DFT results

- bare Pt(110) slab, recoil ejection of Pt from the surface, out-of-plane outward kick to the highest-lying Pt, surface bonds 7 Pt-Pt, 0.87 nm² cell, T 0 K: r2SCAN meta-GGA average Pt-Pt bond length to the surface before the kick 2.71 Å, q_Bader of the kicked Pt (before the kick) -0.03 e, mean partial charge from Bader analysis on the platinum attached to it before momentum transfer 0.00 e